Computed values

Compound & Space group & Functional & Remark & Formation energy from the elements [eV/atom] \\
\hline
SnGeS4 & P-3m1 & MACE-MPA-0 (machine-learned potential) & doubtful: it includes the strain energy of another functional's geometry & -0.25 \\
Sr2TiSnO6 & P4/mbm & optB88-vdW & - & -3.02 \\